Simulation summary

Task: estimate the r2SCAN+rVV10 result for Mo(110) on NbC(001) (rock salt structure).
Answer: ideal work of separation (W_sep) 3.74 J m⁻², Wad (capped at 2γ_metal) 3.74 J m⁻², wetting angle 83.8 degrees and film–substrate separation 1.50 angstrom

Q: What does r2SCAN+rVV10 give for Pnnm NiSb2(101) on P-6m2 WC(10-10)?
A: The separation work is 2.10 J m⁻², the minimum interfacial distance is 2.00 angstrom and the contact potential difference Φ(NiSb2) − Φ(WC) is -0.766 eV.